Compound, Symmetry, Functional, Result
LiTlSb₂, P4/mmm, r2SCAN, solar absorptance of a flat surface 30 %; plasmonic FOM (−Re ε/Im ε) at 350 nm 0.84; reflectance at 350 nm 70 %; daylight transmittance at a film thickness of 10 nm 26 %; polarised reflectance contrast ΔR at 350 nm 18 points
NaSrHg2, P4/mmm, r2SCAN, solar absorptance of a flat surface 20 %; plasmonic FOM (−Re ε/Im ε) at 800 nm 4.67; reflectance at 800 nm 91 %; daylight transmittance at a film thickness of 10 nm 63 %; polarised reflectance contrast ΔR at 800 nm 4 points; median-to-maximum ratio of the plasma frequencies along the three principal axes 0.93
SrTl2, P63/mmc, r2SCAN, solar absorptance of a flat surface 38 %; plasmonic FOM (−Re ε/Im ε) at 532 nm 0.74; reflectance at 532 nm 69 %; daylight transmittance at a film thickness of 10 nm 18 %; polarised reflectance contrast ΔR at 532 nm 5 points; median-to-maximum ratio of the plasma frequencies along the three principal axes 1
Nb₂In₇C, R3̄m, r2SCAN, solar absorptance of a flat surface 19 %; plasmonic FOM (−Re ε/Im ε) at 633 nm 1.04; reflectance at 633 nm 80 %; daylight transmittance at a film thickness of 10 nm 13 %; polarised reflectance contrast ΔR at 633 nm 13 points; ⟨ε2^inter⟩ (λ = 800–2500 nm) 102.3
MnP-type PtGe, -, r2SCAN, solar absorptance of a flat surface 46 %; plasmonic FOM (−Re ε/Im ε) at 800 nm 0.00; reflectance at 800 nm 49 %; daylight transmittance at a film thickness of 10 nm 21 %; polarised reflectance contrast ΔR at 800 nm 11 points
Ta₅Mo₂, I4/mmm, r2SCAN, solar absorptance of a flat surface 35 %; plasmonic FOM (−Re ε/Im ε) at 633 nm 0.00; reflectance at 633 nm 51 %; daylight transmittance at a film thickness of 10 nm 24 %; polarised reflectance contrast ΔR at 633 nm 0 points; median-to-maximum ratio of the plasma frequencies along the three principal axes 1
Ti₃Te, Pm3̄n, r²SCAN+rVV10, solar absorptance of a flat surface 41 %; plasmonic FOM (−Re ε/Im ε) at 532 nm 0.15; reflectance at 532 nm 56 %; daylight transmittance at a film thickness of 10 nm 20 %
BaSrCd₄, Imm2, r2SCAN, solar absorptance of a flat surface 37 %; plasmonic FOM (−Re ε/Im ε) at 633 nm 0.55; reflectance at 633 nm 63 %; daylight transmittance at a film thickness of 10 nm 31 %; polarised reflectance contrast ΔR at 633 nm 4 points
CaPdSn, Pnma, r2SCAN, solar absorptance of a flat surface 42 %; plasmonic FOM (−Re ε/Im ε) at 633 nm 0.18; reflectance at 633 nm 53 %; daylight transmittance at a film thickness of 10 nm 37 %; polarised reflectance contrast ΔR at 633 nm 7 points; median-to-maximum ratio of the plasma frequencies along the three principal axes 1
Ca₃Pt, Cmcm, r2SCAN, solar absorptance of a flat surface 37 %; plasmonic FOM (−Re ε/Im ε) at 633 nm 0.92; reflectance at 633 nm 66 %; daylight transmittance at a film thickness of 10 nm 50 %; polarised reflectance contrast ΔR at 633 nm 13 points; ⟨ε2^inter⟩ (λ = 800–2500 nm) 31.8
Hf₃N₂S, P6₃/mmc, r²SCAN+rVV10, solar absorptance of a flat surface 33 %; plasmonic FOM (−Re ε/Im ε) at 633 nm 0.25; reflectance at 633 nm 66 %; daylight transmittance at a film thickness of 10 nm 15 %; polarised reflectance contrast ΔR at 633 nm 12 points
CaCu5-type YCu5, P6/mmm, r2SCAN, solar absorptance of a flat surface 28 %; plasmonic FOM (−Re ε/Im ε) at 555 nm 0.70; reflectance at 555 nm 62 %; daylight transmittance at a film thickness of 10 nm 38 %; polarised reflectance contrast ΔR at 555 nm 11 points; median-to-maximum ratio of the plasma frequencies along the three principal axes 0.62
ScRu3C, Pm-3m, r2SCAN, solar absorptance of a flat surface 49 %; plasmonic FOM (−Re ε/Im ε) at 450 nm 0.00; reflectance at 450 nm 57 %; polarised reflectance contrast ΔR at 450 nm 0 points
BaSrMg4, P63mc, r2SCAN, solar absorptance of a flat surface 29 %; plasmonic FOM (−Re ε/Im ε) at 633 nm 1.45; reflectance at 633 nm 74 %; daylight transmittance at a film thickness of 10 nm 42 %; polarised reflectance contrast ΔR at 633 nm 4 points
Ru₂AuAl₃, P4/mmm, r2SCAN, solar absorptance of a flat surface 45 %; plasmonic FOM (−Re ε/Im ε) at 300 nm 0.00; reflectance at 300 nm 38 %; daylight transmittance at a film thickness of 10 nm 30 %; polarised reflectance contrast ΔR at 300 nm 1 points; median-to-maximum ratio of the plasma frequencies along the three principal axes 1
Ni₃Pb₂Se₂ shandite, -, r²SCAN+rVV10, solar absorptance of a flat surface 49 %; plasmonic FOM (−Re ε/Im ε) at 1064 nm 0.00; reflectance at 1064 nm 52 %; daylight transmittance at a film thickness of 10 nm 24 %; polarised reflectance contrast ΔR at 1064 nm 11 points; median-to-maximum ratio of the plasma frequencies along the three principal axes 1
TaSeS2, P21/m, r2SCAN, solar absorptance of a flat surface 56 %; plasmonic FOM (−Re ε/Im ε) at 633 nm 0.00; reflectance at 633 nm 43 %; daylight transmittance at a film thickness of 10 nm 57 %
Li₅Pt₃Sb₃, P3m1, r2SCAN, solar absorptance of a flat surface 47 %; plasmonic FOM (−Re ε/Im ε) at 633 nm 0.16; reflectance at 633 nm 54 %; daylight transmittance at a film thickness of 10 nm 55 %; polarised reflectance contrast ΔR at 633 nm 31 points; median-to-maximum ratio of the plasma frequencies along the three principal axes 1
PdGaAl, F4̄3m, r2SCAN, solar absorptance of a flat surface 19 %; plasmonic FOM (−Re ε/Im ε) at 633 nm 4.41; reflectance at 633 nm 90 %; daylight transmittance at a film thickness of 10 nm 57 %
CaCo2B2, I4/mmm, r2SCAN, solar absorptance of a flat surface 53 %; plasmonic FOM (−Re ε/Im ε) at 633 nm 0.00; reflectance at 633 nm 44 %; polarised reflectance contrast ΔR at 633 nm 19 points; median-to-maximum ratio of the plasma frequencies along the three principal axes 1
LuMgPd, P-62m, r2SCAN, solar absorptance of a flat surface 31 %; plasmonic FOM (−Re ε/Im ε) at 633 nm 0.65; reflectance at 633 nm 62 %; daylight transmittance at a film thickness of 10 nm 34 %
Li₂PtGa, F4̄3m, r2SCAN, solar absorptance of a flat surface 21 %; plasmonic FOM (−Re ε/Im ε) at 633 nm 2.72; reflectance at 633 nm 85 %; daylight transmittance at a film thickness of 10 nm 45 %; polarised reflectance contrast ΔR at 633 nm 0 points; median-to-maximum ratio of the plasma frequencies along the three principal axes 1
LuTe₃, P4/nmm, r²SCAN+rVV10, solar absorptance of a flat surface 42 %; plasmonic FOM (−Re ε/Im ε) at 633 nm 1.28; reflectance at 633 nm 65 %; daylight transmittance at a film thickness of 10 nm 74 %; polarised reflectance contrast ΔR at 633 nm 57 points
CaZnSi, P63/mmc, r2SCAN, solar absorptance of a flat surface 50 %; plasmonic FOM (−Re ε/Im ε) at 532 nm 0.06; reflectance at 532 nm 57 %; daylight transmittance at a film thickness of 10 nm 18 %; polarised reflectance contrast ΔR at 532 nm 12 points; median-to-maximum ratio of the plasma frequencies along the three principal axes 1